With DFT-HSE06, we obtain for Sr3SnSe2S2 [Cm] a calculated smallest direct band-gap energy E_g,dir of 1.12 eV.